DFT results

Task: estimate the r2SCAN result for NbS in F-43m, #216.
Answer: ρ 5.045 g/cm³, ⟨d_NN⟩ 2.373 Å, lattice constant a 5.480 Å and minimum pair distance r_min around Nb sites 2.373 Å